DFT results

Crystal	Space group	Functional	Energy of formation [eV per atom]
Ge2IrO6	C2/c	r2SCAN meta-GGA	-1.3
GeMo2N4	R3m	r2SCAN meta-GGA	-0.4